Relaxed structures from a DFT study of the reaction TaCl5* → TaCl4* + Cl* on Si-terminated TaSi2(10-12) precovered with 7.9 Cl per nm²

They can include metastable forms and reference structures, such as a clean host or a free molecule. Learned potentials proposed many of the starting structures, and made any amorphous part.

A slab (Cl12Si60Ta27), relaxed in rev-vdW-DF2 with the first 45 atoms held:
99
Lattice="14.3049 0 0 -4.6427 10.6756 0 0 0 27.5" pbc="T T F"
Si 10.787 1.638 6
Si 6.519 2.264 6.038
Si -0.298 5.197 6
Si 9.74 5.822 6.038
Si 2.923 8.755 6
Si -1.344 9.381 6.038
Si 13.721 0.529 6.488
Si 2.636 4.087 6.488
Si 5.857 7.646 6.488
Ta 8.317 0.564 6.88
Si 4.068 1.101 6.86
Ta 11.538 4.123 6.88
Si 7.289 4.66 6.86
Ta 0.454 7.681 6.88
Si 10.509 8.218 6.86
Ta 0.257 3.004 7.31
Ta 3.478 6.563 7.31
Ta 6.698 10.121 7.31
Ta 1.67 0.107 7.74
Ta 4.891 3.665 7.74
Ta 8.112 7.224 7.74
Si 9.069 3.049 7.759
Si -2.015 6.607 7.759
Si 1.205 10.166 7.759
Si 12.182 1.921 8.132
Si 1.098 5.48 8.132
Si 4.319 9.038 8.132
Si 6.761 2.045 8.581
Si 2.493 2.671 8.62
Si 9.981 5.604 8.581
Si 5.714 6.229 8.62
Si -1.103 9.162 8.581
Si 8.935 9.788 8.62
Si 9.695 0.936 9.069
Si -1.389 4.494 9.069
Si 1.831 8.053 9.069
Si 0.042 1.508 9.442
Si 3.263 5.067 9.442
Si 6.483 8.625 9.442
Ta 4.291 0.971 9.461
Ta 7.512 4.53 9.461
Ta 10.733 8.088 9.461
Ta 10.536 3.411 9.891
Ta -0.548 6.97 9.891
Ta 2.672 10.528 9.891
Ta 11.944 0.522 10.343
Si 5.031 3.44 10.29
Ta 0.871 4.07 10.337
Si 8.264 7.021 10.297
Ta 4.073 7.646 10.281
Si -2.805 10.558 10.305
Si 8.121 2.307 10.697
Si 11.379 5.871 10.696
Si 0.324 9.429 10.714
Si 9.172 9.56 11.085
Si 2.688 2.429 11.248
Si 12.814 3.135 11.204
Si 5.92 6.031 11.184
Si 1.693 6.656 11.152
Si 4.944 10.27 11.247
Si 5.686 1.373 11.728
Si 8.863 4.955 11.689
Si -2.13 8.447 11.726
Ta 3.534 4.961 11.921
Ta 0.282 1.35 11.983
Si 10.278 1.938 12.013
Ta 6.689 8.547 12.022
Si -0.804 5.498 12.168
Si 2.569 8.993 12.22
Ta 3.29 0.2 12.404
Ta 6.481 3.839 12.353
Ta 9.762 7.367 12.352
Si 4.347 7.273 12.83
Si 1.24 4.399 12.924
Ta 11.084 4.451 12.858
Ta 0.147 7.954 12.929
Ta 7.954 0.872 12.951
Si 7.392 6.371 13.141
Si 12.311 1.968 13.235
Si -3.751 9.761 13.222
Si 8.103 10.373 13.219
Si 4.184 2.776 13.261
Si 8.716 3.269 13.429
Si 0.914 10.331 13.461
Si -2.35 6.799 13.706
Si 2.226 6.459 13.81
Si 4.897 9.459 13.78
Cl 0.984 2.605 14.161
Cl 6.353 5.176 14.673
Cl -2.282 10.398 14.822
Cl 9.75 0.808 14.9
Cl 12.397 3.434 14.906
Cl 9.48 4.393 15.087
Cl 6.564 0.506 15.153
Cl 4.084 2.732 15.364
Cl 0.195 8.146 15.357
Cl 4.775 8.538 15.696
Cl 2.566 5.883 15.789
Cl -2.703 6.972 15.776
